Computed values

Formula; Space group; Theory; Volume [Å³ per atom]
MgIn2Se4 (magnesium indium selenide); R-3m, #166; r²SCAN; 28.0
La-Zn-Sn compound LaZnSn2; I4/mmm, #139; r²SCAN; 25.8